Computed values

Task: estimate the DFT (r2SCAN) result for Mg₃Cu₄ [I4/mmm].
Answer: N_3d(E_F) of Cu in states/(eV·Cu atom) 0.072

Task: estimate the r2SCAN+rVV10 result for CdBiSb [P1̄].
Answer: N_4d(E_F) of Cd in states/(eV·Cd atom) 0.006, N_6s(E_F) of Bi in states/(eV·Bi atom) 0.034, N_6p(E_F) of Bi in states/(eV·Bi atom) 0.24, N_5s(E_F) of Sb in states/(eV·Sb atom) 0.024 and N_5p(E_F) of Sb in states/(eV·Sb atom) 0.43